Simulation summary

When the reaction Ru(C2H5)Cp(CO)2(g) → Ru(s) + 3/2 C2H4(g) + 2 C2H2(g) + 2 CO(g) is calculated with ωB97M-V with measured sublimation enthalpies (remark: this method missed its lab check), the ΔH_298K for the reaction is 5.24 eV.